Calculated properties

Formula & Symmetry & System & Method & Mean α_L (300–800 K) from uMLIP molecular dynamics [×10⁻⁶ K⁻¹] \\
\hline
MgAgSb & F-43m & temperature: 800 & PET-MAD, by classical dynamics & 25.3 \\